DFT results

PdAgBe4 (F-43m)
functional: GGA-PBEsol
ω_log: 29.0 meV
λ × mean-squared phonon energy: 614 meV²

Ba4Ti3GeO12 (R3m)
functional: r2SCAN, of the electrons alone
optical refractive index: 2.304
n_max − n_min: 0.038

L12 Pt3Ge (Pm-3m), wavelength: 800, thickness: 10
functional: PBEsol, from the optical spectrum
intraband plasma energy ħω_p: 2.87 eV

Th2Pd3Ge4 (Cmcm)
functional: PBEsol, at 300 K with vibrations
PBEsol volume at 300 K including vibrational effects: 19.28 Å3/atom

KMg2Cd2As3 (P-4m2), element: K
functional: PET-MAD, harmonic (on a structure that the potential relaxed and DFT didn't)
lowest Γ-point optical phonon frequency from a machine-learned potential (negative if imaginary): 51 1/cm
ML-potential frequency of the top Gamma-point phonon excluding the LO shift: 266 1/cm
phonon ω_min over cell-doubling q (ML potential, < 0 if imaginary): 11 1/cm
frequency of the most unstable phonon mode with a machine-learned interatomic potential (negative, or 0 if all modes are stable): 0 1/cm
highest phonon frequency from a machine-learned interatomic potential: 294 1/cm
mean phonon frequency ⟨ω⟩ (MLIP): 140 1/cm

GdFeH6 (R-3m)
functional: r²SCAN
largest atomic magnetic moment: 6.93 Bohr magnetons
volume magnetization μ0M: 1.13 T
E(lowest non-FM order) − E(FM): -9 meV per magnetic atom

Ta3GaB4 (P-6m2)
functional: r2SCAN with the coupling to phonons
r2SCAN Sommerfeld coefficient: 7.82 mJ/(mol K²)

ThPo (Pm-3m)
functional: r²SCAN
calculated electronic band gap: 0.00 eV

Rb2O2 (Immm)
functional: r²SCAN
net spin moment: 0.00 Bohr magnetons per atom

BeAlWN3 (P3m1)
functional: r²SCAN
cell volume per atom: 9.3 Å3/atom

InBr (Fm-3m)
functional: a calculation of masses (PBEsol's bands fitted to HSE06's, without spin-orbit coupling)
n-type Fermi surface complexity factor Nv*K* from HSE06: 3.9
electron density-of-states effective mass (HSE06): 0.78 m_0
HSE06 electron effective mass along the lightest direction: 0.32 m_0
effective mass m* of electrons along the axis of largest mass from the HSE06 hybrid functional: 0.32 m_0
HSE06 minimum direct CB1–CB2 splitting near the CBM: 1.93 eV
assured Nv*K* for electrons (HSE06): 3.9

SmNb17O44 (I-4)
functional: r2SCAN, of the electrons alone, at long wavelengths
optical refractive index: 2.280
n_max − n_min: 0.002

SrCuP (P63/mmc)
functional: HSE06
calculated smallest direct band-gap energy Eg,dir: 1.07 eV

La3Pt4 (R-3)
functional: r²SCAN
cell volume per atom: 23.3 Å3/atom

CaCO3 (R32)
functional: r2SCAN, for one domain at 0 K
absolute c-axis piezoelectric strain coefficient d33: 0.0 pC/N

TlPd2S3 (P-3m1)
functional: r²SCAN
remark: without LO-TO splitting
highest-frequency Γ mode without LO–TO splitting: 323 1/cm

Ga3Si5P2 (R-3m)
functional: PBEsol, quasi-harmonic to first order
PBEsol coefficient of linear thermal expansion (CLTE) at 300 K, averaged over the three axes: 2.2 ×10⁻⁶ K⁻¹
average αL (PBEsol, 300–1000 K): 3.1 ×10⁻⁶ K⁻¹
mode-averaged Grüneisen parameter at 300 K calculated with the PBEsol functional: 0.31
PBEsol thermal pressure coefficient at 300 K: 0.54 MPa/K

CaSc2S4 (Pnma), temperature: 300
functional: r²SCAN
LTC in the direction of easiest heat flow at 300 K from the phonon Boltzmann equation at the r2SCAN level: 7.38 W/m-K
mean κ_lat at 300 K with no phonon–isotope scattering (r2SCAN phonon BTE): 4.88 W/m-K
four-phonon scattering rate of heat-carrying phonons normalized to their total rate at 300 K (Boltzmann equation, r2SCAN functional): 6 %
phonon mean free path at 50% cumulative lattice thermal conductivity at 300 K (BTE, r2SCAN): 20.8 nm

ordered CuAs1.5P0.5 (P-1)
functional: r²SCAN
cell volume per atom: 18.6 Å3/atom

SiOTe (Cmc21)
functional: r2SCAN, of the electrons alone
n_max − n_min: 0.786
optical refractive index: 2.223

KLiSeO3 (Cc)
functional: LDA
calculated smallest direct band-gap energy Eg,dir: 4.80 eV

NaBeAs (P63/mmc)
functional: r2SCAN+rVV10 with independent particles and HSE06's gap, at 589 nm
birefringence at 589 nm (if below the direct band gap): 0.341
n at 589 nm (for ħω < direct Eg): 3.10

BaPb2F6 (Immm)
functional: r²SCAN
ρ: 6.79 g cm⁻³
E_hull (compound itself excluded from the hull): 4 meV per atom
cohesive energy of the solid: 4.53 eV/atom

Y2CoCH2 (Immm)
functional: r²SCAN
E_form: -0.62 eV/atom